the aqueous cleavage of the Si-O bond of Si(OSiH3)2(OCH3)-OSiH3 (a cluster model of SiO2) by acid hydrolysis with H3O⁺, 3 further explicit waters, etchant at 1 mol/L, associative path by ωB97M-V/SMD//B3LYP-D4 (remark: this method missed its lab check; probably too high, as the hydronium must stay beside the bond) → reactant-complex free energy at 25 °C, referenced to the free reactants 34.7 kJ mol⁻¹, first transition-state Gibbs energy referenced to infinitely separated reactants (silicon–oxygen bond formation and 2 hydrogen transfers, 25 °C) 88.7 kJ mol⁻¹, free energy of intermediate 1 (adduct) at 25 °C with respect to the separated reactants 85.2 kJ mol⁻¹, relative free energy at 25 °C of the adduct formed as the second intermediate, with the sum of the isolated reactants set to zero 81.6 kJ mol⁻¹, free energy of the second transition state (Si–O bond breaking) relative to the isolated reactants at 25 °C 82.8 kJ mol⁻¹, Gibbs free energy change from the separated reactants to the product complex at 25 °C 50.0 kJ mol⁻¹
the aqueous cleavage of the In-O bond of [In(OH)3-OSi(OH)3]⁻ (a cluster model of a silicate of In) by OH⁻, 3 further explicit waters, etchant at 1 mol/L, hydrolysis by LC-ωPBE-D3(BJ)/SMD//B3LYP-D4 (remark: this method missed its lab check; continuum solvation is poor at so high a charge; includes the metal's uptake of water; the metal may hold too few waters; forms with a further bridge, which can be much lower, were left out) → reactant-complex free energy at 25 °C, referenced to the free reactants -2.6 kJ mol⁻¹, relative Gibbs free energy of the In–O cleavage TS at 25 °C (separated reactants = 0) 30.7 kJ mol⁻¹, Gibbs free energy change from the separated reactants to the product complex at 25 °C 18.1 kJ mol⁻¹